barium cadmium niobium oxide (Ba3CdNb2O9) [P-3m1]
functional: r²SCAN
E_f: -3.0 eV atom⁻¹

MgHg2Se2S [Cmc21], temperature: 300
functional: PBEsol
κ_lat,c (300 K, BTE, PBEsol): 0.87 W/(m·K)

InSe3 [P1]
functional: HSE06
computed minimum direct band gap: 1.54 eV

copper tantalum sulfide (CuTaS3) [Pnma], temperature: 300, grain: 20
functional: r²SCAN+rVV10
highest principal lattice thermal conductivity (LTC) at 300 K from an r2SCAN phonon BTE calculation: 16.86 W/(m·K)
average lattice thermal conductivity κL at 300 K without isotope scattering (Boltzmann transport equation, r2SCAN): 8.63 W/(m·K)
four-phonon contribution to the total scattering rate of heat-carrying phonons at 300 K (BTE, r2SCAN): 5.0 %
mean free path above which phonons carry half of the heat at 300 K (Boltzmann transport, r²SCAN): 116.5 nm
BTE-calculated LTC along the a axis at 300 K using r2SCAN: 4.38 W/(m·K)
lattice contribution to the thermal conductivity along b at 300 K (Boltzmann transport, r2SCAN meta-GGA): 16.86 W/(m·K)

Ta-Ni compound TaNi2 [I4/mmm], (112) surface plane, no spin
functional: r²SCAN
workfunction: 3.8 eV

iron vanadium oxide (FeVO4) [C2/m], temperature: 300
functional: Boltzmann equation in PET-OMat, on a structure that the potential relaxed and DFT didn't
off-diagonal fraction κOD/κL at 300 K (phonon Boltzmann transport, MLFF): 12.17 %
four-phonon scattering fraction for heat-carrying phonons at 300 K (BTE, MLIP): 8.7 %
MFP below which phonons contribute 50% of κ_lat at 300 K (ML potential, BTE): 35.7 nm
κ_lat (a axis, 300 K, MLIP-BTE): 4.34 W/(m·K)
bb component of the lattice thermal conductivity tensor at 300 K (BTE with MLIP force constants): 3.93 W/(m·K)
lattice thermal conductivity along [001] at 300 K obtained by solving the BTE with MLIP force constants: 4.94 W/(m·K)

lithium zinc niobium oxide (Li2ZnNb4O12) [P1]
functional: r²SCAN
calculated density: 4.97 g/cm3
energy relative to competing phases: 29 meV atom⁻¹
atomisation energy per atom: 6.09 eV atom⁻¹

Mn-Ni compound MnNi5 [Cmmm]
functional: r²SCAN
modulus of elasticity in shear: 100 GPa
modulus of elasticity in tension: 256 GPa

Mg-Zn-In compound Mg4ZnIn3 [P4/mmm]
functional: r²SCAN+rVV10
current spin polarization P (majority minus minority): 0.00 %
root mean square Fermi velocity: 13.45 10⁵ m/s
minimum plasma frequency over all directions: 8.19 eV
ρ0λ: 8.9 10⁻¹⁶ Ω m²
minimum ρλ over the transport axes: 8.5 10⁻¹⁶ Ω m²
ρ × λ (worst-case axis): 9.8 10⁻¹⁶ Ω m²

scandium gallium telluride (Sc7Ga2Te2) [Imm2]
functional: r²SCAN+rVV10
a* − b*: -9.3

Y4ZrN5 [I4/m]
functional: linear response in r²SCAN
electron-phonon coupling parameter λel-ph: 0.35

Hg2CdSe2S [Imm2]
functional: r²SCAN+rVV10
E_f: -0.4 eV atom⁻¹

Mg2Ge3O8 [C2/m]
functional: r²SCANh
computed minimum direct band gap: 5.51 eV
computed Eg (with SOC): 5.21 eV
calculated density: 4.93 g/cm3
energy relative to competing phases: 40 meV atom⁻¹

α-As2Te3 [C2/m]
functional: perturbation theory (r²SCAN)
ε∞ (AMSET input): 29.5

barium gallium arsenide (BaGa2As2) [P21/c]
functional: HSE06
E_f: -0.8 eV atom⁻¹

scheelite SrWO4 [I41/a]
functional: Boltzmann equation in r²SCAN
fractional contribution of intermode tunnelling to κph at T = 300 K from the phonon Boltzmann equation in r2SCAN: 8.07 %
max-to-min anisotropy ratio of the phonon thermal conductivity at 300 K from r²SCAN BTE calculations: 1.05
κ_lat along the lowest-conductivity axis (T = 300 K, BTE, r²SCAN): 3.01 W/(m·K)
average frequency-normalised phonon linewidth at 300 K (Boltzmann transport, r2SCAN): 2.24 %
r2SCAN direction-averaged lattice thermal conductivity κL at 300 K: 3.11 W/(m·K)
observed: thermal conductivity = 3 W/(m K) (single crystal, 298 K)

Ag4TeSe5 [I4/m], (321) surface
functional: r²SCAN+rVV10
E_surf: 0.6 J m-2

barium niobium oxide (Ba4Nb2O9) [P321]
functional: HSE06
remark: without LO-TO splitting
highest Γ-point phonon frequency: 805 1/cm

yttrium indium telluride (YInTe3) [R3m]
functional: r²SCAN+rVV10
remark: without LO-TO splitting
highest Γ-point phonon frequency: 189 1/cm

Y-Cu-Al compound YCu4Al2 [I4/mmm]
functional: Meep, on r²SCAN
polarization extinction ratio (PER) of the wire grid at 248 nm: 21.1 dB
WGP transmission T (λ = 248 nm): 46 %

Zn3Ti2O7 [Cmc21]
functional: r²SCAN
E_f: -2.4 eV atom⁻¹

calcium gallium germanide (CaGaGe) [P63/mmc]
functional: PBEsol
total magnetic moment per atom: 0.0 μ_B/atom

Mg4Co3Al2Sn3O16 [Cm]
functional: r²SCAN+U
modulus of elasticity in shear: 54 GPa
modulus of elasticity in tension: 142 GPa

Rh-Co-Al compound Rh2CoAl [Fm-3m]
functional: r²SCAN
total magnetic moment per atom: 0.8 μ_B/atom

hafnium tantalum carbide (HfTa2C3) [Immm]
functional: r²SCAN
E_f: -0.8 eV atom⁻¹

titanium copper oxide (Ti4CuO2) [R-3m]
functional: r²SCAN
modulus of elasticity in shear: 92 GPa
modulus of elasticity in tension: 236 GPa

CdCN2 [R-3m], temperature: 300, mass of: Cd, mass: 24.3
functional: Boltzmann equation in r²SCAN, with Cd's mass set to 24.3
off-diagonal share of the phonon thermal conductivity at 300 K from r2SCAN Boltzmann transport with one atomic species assigned a different mass: 5.32 %
4-phonon to total scattering rate ratio τ_4ph⁻¹/τ_tot⁻¹ for heat-carrying modes with one element's mass rescaled (phonon BTE, r2SCAN, 300 K): 28.1 %
phonon mean free path at 50% cumulative lattice thermal conductivity at 300 K (BTE, r2SCAN, one element's mass changed): 14.1 nm
κL along a at 300 K (BTE, r2SCAN, one element's mass modified): 9.02 W/(m·K)
κL along b at 300 K (r2SCAN, phonon BTE, modified mass for one element): 9.02 W/(m·K)
lattice thermal conductivity along the c axis at 300 K (BTE, r2SCAN, one element's mass modified): 13.91 W/(m·K)

silver zinc indium selenide (AgZnInSe3) [I-42d], temperature: 300
functional: r²SCAN+rVV10
lattice contribution to the c-axis thermal conductivity at 300 K from Boltzmann transport theory at the r2SCAN level: 0.94 W/(m·K)

orthorhombic Ru2Ge3
functional: r²SCAN
total magnetic moment per atom: 0.0 μ_B/atom

indium vanadium oxide (InVO4) [Cmcm]
functional: r²SCAN, from the elastic constants
compressional wave speed in the polycrystal: 5.61 km s⁻¹
polycrystalline shear wave velocity vs: 3.10 km s⁻¹
θD from the elastic constants Cij: 429 K

silver gallium sulfide (AgGa5S8) [P-42m], (001) surface plane
functional: r²SCAN
E_surf: 0.3 J m-2

Zr8ON2 [C2/m]
functional: phonons alone in r²SCAN, at 300 K
mean free path of conduction electrons at 300 K with the r2SCAN meta-GGA: 4.3 nm